Simulation summary

DFT-HSE06 predicts that indium monoiodide (InI) (Cmcm) has a theoretical band-gap energy of 1.23 eV.